O vacancy near the interface of HfO2/SiO2 on Si(001) (model 2), 1.0 Å into the a-SiO2 layer from interface 3, its second interface with HfO2, bonded to 2 Si / HSE06 hybrid DFT (remark: one site in one model) / net spin moment of the cell at charge 0 0.00 μB / minimum silicon–silicon separation across the vacancy in the 0 charge state 2.48 Å
V_N–2H complex near the interface of SiO2 on the polar GaN faces, interface 1 (SiO2 on Ga-polar GaN(0001)), 1.3 Å into the GaN / HSE06 hybrid DFT (remark: one site in one model; the passivant doesn't stay bonded at the defect; the defect moves or rebonds away from this site; its depth differs with its charge) / net spin moment of the cell at charge +2 1 μB / largest Hirshfeld atomic magnetic moment, on Ga, in charge state +2 0.50 μB
Zn on Hf's site near the interface of amorphous HfO2 on amorphous InGaZnO4, 1.3 Å into the amorphous HfO2 from interface 2, at a site bonded to 6 O / HSE06 hybrid DFT (remark: one site in one model) / net spin moment of the cell at charge 0 0.00 μB / d(Zn–O), shortest bond of the Zn atom, q = 0 1.954 Å / IAO charge of the Zn atom, charge state 0 1.50 e
(V_O + N) near the interface of polar-oriented Al0.25Ga0.75N with overlying SiO2, 1.0 Å inside a-SiO2, from interface 1, the metal face (0001) of Al0.25Ga0.75N against SiO2 / HSE06 hybrid DFT (remark: one site in one model) / net spin moment of the cell at charge +1 0.00 μB / d(N–O), shortest bond of the N atom, q = +1 1.468 Å / IAO charge of the N atom, charge state +1 -0.58 e
In on Al's site near the interface of amorphous Al2O3 on amorphous InGaZn4O7, 0.3 Å into the amorphous Al2O3 from interface 2, at a site bonded to 4 O / HSE06 hybrid DFT (remark: one site in one model) / net spin moment of the cell at charge 0 0.00 μB / d(In–O), shortest bond of the In atom, q = 0 2.015 Å / IAO charge of the In atom, charge state 0 1.20 e
interstitial sodium near the interface between amorphous SiO2 and the underlying amorphous InGaZnO4, 1.7 Å into the amorphous SiO2 from interface 2, bonded to 5 O at charge +1 / HSE06 hybrid DFT (remark: one site in one model) / net spin moment of the cell at charge +1 0.00 μB / d(Na–O), shortest bond of the Na atom, q = +1 2.311 Å / IAO charge of the Na atom, charge state +1 0.86 e
interstitial oxygen near the interface between amorphous HfO2 and the underlying amorphous In2O3, a-HfO2, 2.4 Å from interface 1, neighbours 1 Hf + 2 O at q = +2, 2 Hf + 2 In at q = -2 / HSE06 hybrid DFT (remark: one site in one model; the defect moves or rebonds away from this site) / net spin moment of the cell at charge -2 0.00 μB / d(O–In), shortest bond of the O atom, q = -2 2.094 Å / IAO charge of the O atom, charge state -2 -0.82 e
regular Si-Si bond near the SiO2/Si(001) interface with an S atom added, 0.2 angstroms inside the SiO2 (amorphous) from interface 2 / HSE06 hybrid DFT (remark: one site in one model) / net spin moment of the cell at charge 0 0.00 μB / d(S–Si), shortest bond of the S atom, q = 0 2.069 Å / IAO charge of the S atom, charge state 0 -0.41 e
O-deficient site (V_O) with 2 H added, close to the a-Al2O3/a-SiO2 interface, 5.2 angstroms inside the Al2O3 (amorphous) from interface 1 / HSE06 hybrid DFT (remark: one site in one model; the passivant doesn't stay bonded at the defect) / net spin moment of the cell at charge +4 0.00 μB
an O vacancy near the interface of amorphous La2O3 on amorphous SiO2, 4.6 Å into the amorphous SiO2 from interface 2, at a site bonded to 2 Si / HSE06 hybrid DFT (remark: one site in one model) / net spin moment of the cell at charge -1 1 μB / minimum silicon–silicon separation across the vacancy in the -1 charge state 2.50 Å / largest Hirshfeld atomic magnetic moment, on Si, in charge state -1 0.43 μB
a Si vacancy near the interface of SiO2 on 4H-SiC(11-20), 0.7 Å into the 4H-SiC from interface 1, at a site bonded to 3 C + 1 O / HSE06 hybrid DFT (remark: one site in one model; the defect moves or rebonds away from this site) / net spin moment of the cell at charge +2 0.00 μB / minimum carbon–carbon separation across the vacancy in the +2 charge state 1.47 Å
In vacancy near the Al2O3/As-terminated In0.5Ga0.5As(001) interface, In0.5Ga0.5As side of interface 2, 5.4 Å in, lower (001) face of In0.5Ga0.5As with As termination against Al2O3, 4 As first neighbours / HSE06 hybrid DFT (remark: one site in one model) / net spin moment of the cell at charge -1 0.00 μB / minimum arsenic–arsenic separation across the vacancy in the -1 charge state 3.57 Å
single oxygen vacancy near the interface between (100)-oriented orthorhombic HfO2 and the amorphous SiO2 beneath it, 4.5 Å into orthorhombic HfO2 from interface 2, site bonded to 3 Hf / HSE06 hybrid DFT (remark: one site in one model) / net spin moment of the cell at charge +1 1 μB / minimum hafnium–hafnium separation across the vacancy in the +1 charge state 3.59 Å / largest Hirshfeld atomic magnetic moment, on Hf, in charge state +1 0.28 μB
one B atom on free-standing monolayer 1H-WSe2 with a double Se vacancy spanning both faces at minimum separation, at the saddle point for passage through the sheet / rev-vdW-DF2 on r2SCAN+rVV10 geometries (remark: bonds of the sheet break open) / net spin magnetic moment μ_s 1 μB
oxygen vacancy with incorporated nitrogen near the interface between amorphous Al2O3 and the amorphous InGaZnO4 beneath it, 1.5 angstroms inside the InGaZnO4 (amorphous) from interface 1 / HSE06 hybrid DFT (remark: one site in one model; the passivant doesn't stay bonded at the defect; its depth differs with its charge) / net spin moment of the cell at charge +5 0.00 μB / d(N–O), shortest bond of the N atom, q = +5 1.230 Å / IAO charge of the N atom, charge state +5 0.35 e
one F atom on free-standing monolayer 1H-WSe2 with one Se vacancy in the upper face, where it lands from above / HSE06-D3(BJ) on r2SCAN+rVV10 geometries / net spin magnetic moment μ_s 1 μB / calculated band gap at Γ for a periodic sheet of 80 atoms 1.50 eV
W_Hf–V_S complex in free-standing monolayer 1T-HfS2 / HSE06 hybrid DFT (remark: such sites, shapes and spins missed their lab check) / total spin magnetisation (q = +2) 2 μB / separation between the W atom and its closest neighbour, S, for q = +2 2.25 Å / Bader charge of the W atom in charge state +2 1.63 e / total spin magnetisation (q = +1) 3 μB / separation between the W atom and its closest neighbour, S, for q = +1 2.33 Å / Bader charge of the W atom in charge state +1 1.47 e
Ga vacancy-3H complex in the near-interface region of Al2O3 on GaN(0001), interface 1 (Al2O3 on Ga-polar GaN(0001)), 0.8 Å into the GaN / HSE06 hybrid DFT (remark: one site in one model) / net spin moment of the cell at charge +2 0.00 μB
aluminum substituting for zirconium near the interface of amorphous ZrO2 on amorphous Al2O3, layer: amorphous ZrO2, distance from interface 1: 1.3 Å, bonded atoms: 7 O / HSE06 hybrid DFT (remark: one site in one model) / net spin moment of the cell at charge +2 1 μB / d(Al–O), shortest bond of the Al atom, q = +2 1.740 Å / IAO charge of the Al atom, charge state +2 1.31 e / largest Hirshfeld atomic magnetic moment, on O, in charge state +2 0.48 μB